Formula & Symmetry & System & Theory & Surface energy [J/m2] \\
\hline
Bi4Mn3ScO12 & C2 & (10-1) surface & r2SCAN & 0.6 \\